Q: What does r2SCAN with half a core hole give for a random O atom in amorphous Ga-Zn mixed oxide with a molar Ga-to-Zn ratio of 1:5 (defect-free) (remark: such values missed their lab check; a learned potential made the glass)?
A: The E_centroid (O K-edge XAS, 528–548 eV, 1 eV broadening, calibrated to expt. ZnO peak, avg. of the 3 sites bonded to 2 Ga + 1 Zn) is 539.32 eV, the E_centroid (O K-edge XAS, 528–548 eV, 1 eV broadening, calibrated to expt. ZnO peak, avg. of the 6 sites bonded to 1 Ga + 2 Zn) is 539.04 eV, the E_centroid (O K-edge XAS, 528–548 eV, 1 eV broadening, calibrated to expt. ZnO peak, avg. of the 22 sites bonded to 1 Ga + 3 Zn) is 538.95 eV and the center of gravity of the O K-edge absorption from 528 to 548 eV (mean of the 24 sites coordinated to 4 Zn, 1 eV broadening, energy scale calibrated to the measured ZnO peak) is 538.80 eV.

Task: estimate the r2SCAN with half a core hole result for a hydroxyl's O at interstitial H (charge +1) in amorphous In-Zn mixed oxide with a molar In-to-Zn ratio of 5:1 (remark: such values missed their lab check; a learned potential made the glass; some sites include a lasting rearrangement of the glass).
Answer: centroid of the O K-edge X-ray absorption spectrum between 528 and 548 eV, broadened by 1 eV, aligned to the experimental peak of ZnO and averaged over 28 sites 539.80 eV, normalized first moment of the O K-edge XAS over 528–548 eV (1 eV broadening, energy axis aligned to the experimental ZnO peak, lowest of 28 sites) 539.33 eV, normalized first moment of the O K-edge XAS over 528–548 eV (1 eV broadening, energy axis aligned to the experimental ZnO peak, highest of 28 sites) 540.14 eV, dispersion (1 s.d.) of oxygen K-edge X-ray absorption centroids across 28 sites 0.20 eV, E_centroid (O K-edge XAS, 528–548 eV, 1 eV broadening, calibrated to expt. ZnO peak, avg. of the 6 sites bonded to 2 In + 1 Zn) 539.82 eV and center of gravity of the O K-edge absorption from 528 to 548 eV (mean of the 17 sites coordinated to 3 In, 1 eV broadening, energy scale calibrated to the measured ZnO peak) 539.78 eV